According to r2SCAN+rVV10, the reaction [C4H9O3P]H* + Hf(MeCp)2Me(OMe) → [C4H9O3P]Hf(MeCp)2(OMe)* + CH4 (Hf(MeCp)2Me(OMe) = methoxo(methyl)bis(methylcyclopentadienyl)hafnium) at a full inhibitor layer of butylphosphonic acid (bound by BuPO3H2 + OH* → PC4H10O3* + H2O; 3.4 per nm²) on amorphous SiO₂ with 4.1 OH/nm² (cell footprint 1.45 nm²) (remark: one patch of a glass that a learned potential made; the slab has a lower form) has a length of the reacting H–C bond in the transition-state structure of 2.07 Å, a length of the reacting Hf–O bond in the transition-state structure of 3.12 Å, a length of the reacting O–H bond in the transition-state structure of 0.98 Å and a length of the reacting Hf–C bond in the transition-state structure of 2.32 Å.